According to HSE06, CoNi2Ag (R-3m) (remark: doubtful: the cell isn't fully relaxed) has an atomic volume of 13.5 Å³/atom. According to PBEsol, AlO₃Ti (R-3) (-0.5% equibiaxial strain in (0001)) has an atomic volume of 9.4 Å³/atom. At the HSE06 level, BaO₆Pb₂Zr (P4mm) shows a mass per unit volume of 8.159 g/cm3, a mean NN distance of 2.211 angstrom, a lattice constant a of 4.206 angstrom, a length of lattice vector c of 8.500 angstrom and an average Zr-site bond length (first coordination sphere) of 2.009 angstrom. According to vdW-DF3-opt1, Al₂BiGa₂P₂Sb (Pmm2) has an E_f of -0.20 eV atom⁻¹.